Formula & Space group & Method & Formation energy from the elements [eV per atom] \\
\hline
NaPbMgInSe4 & P2/m, No. 10 & r2SCAN & -1.00 \\
LiCa3O & Pm-3m, No. 221 & r2SCAN & -1.17 \\
Li10Bi4Te3 & P4/mmm, No. 123 & r2SCAN+rVV10 & -0.78 \\
LaBiS & P4/nmm, No. 129 & r2SCAN & -1.71 \\